VMn11Ga2Al2 in R-3m by DFT-r2SCAN → mean Bader atomic volume of vanadium 12.6 Å3, mean Bader atomic volume of manganese 14.3 Å3, mean Bader atomic volume of gallium 17.1 Å3, mean Bader atomic volume of aluminum 13.7 Å3
Cu2GaCl6 in P-1 by r2SCAN+rVV10 → electron band mass 9.40 mₑ
lisitsynite (KSi2BO6) by DFT-r2SCAN → elastic constant C44 42.2 GPa, elastic constant C55 53.8 GPa, elastic constant C66 46.4 GPa
YMgSi2 in Pnma by DFT-r2SCAN → Vzz at the Y nucleus -4.76 ×10²¹ V/m², EFG asymmetry (Y) 0.45, Vzz at the Mg nucleus 0.41 ×10²¹ V/m², EFG asymmetry (Mg) 0.71, magnitude of the Mg quadrupole coupling constant 2.00 MHz, highest NQR transition frequency for Mg 0.554 MHz
Fr2InBr5 in I4mm by r2SCAN with spin–orbit coupling → hole-band spin splitting 18 meV, valence-band spin-splitting coefficient α 0.09 eV Å, spin splitting ΔCB 0.00 meV
Ti2PtIn in P4/mmm by DFT-r2SCAN → D(EF) 0.56 per eV per atom
C18H17N3O2 in P-1 by r2SCAN+rVV10 shifted to the HSE06 gap → refractive index at 589 nm at 16° to the c axis 1.73, refractive index (589 nm, nearly ⊥ bc plane) 1.80, index of refraction at 589 nm along a principal axis tilted 30° from b 2.08
BaGdCuSe3 in Cmcm by r2SCAN+rVV10 → mean Bader atomic volume of barium 26.6 Å3, mean Bader atomic volume of gadolinium 16.9 Å3, mean Bader atomic volume of copper 14.7 Å3, mean Bader atomic volume of selenium 32.2 Å3
K3Tl2Br5 in C2/m by r2SCAN+rVV10 shifted to the HSE06 gap → n (E ∥ b, λ = 589 nm) 1.88, index of refraction at 10° to the a-axis for a wavelength of 589 nm 1.89, refractive index at 589 nm at 47° to the c axis 1.90
YRuGe in Pnma by DFT-r2SCAN → elastic constant C11 206 GPa, elastic constant C12 84.9 GPa, elastic constant C13 86.1 GPa, elastic constant C22 202 GPa, elastic constant C23 128 GPa, elastic constant C33 184 GPa
Ba2Ag2NiO2Se2 in I4/mmm by r2SCAN shifted to the HSE06 gap → refractive index at 589 nm (E ⊥ c) 2.56, refractive index nc at 589 nm 3.48
DyWB4 in Pbam by DFT-r2SCAN (remark: 4f levels left out) → calculated energy band gap 0.3 eV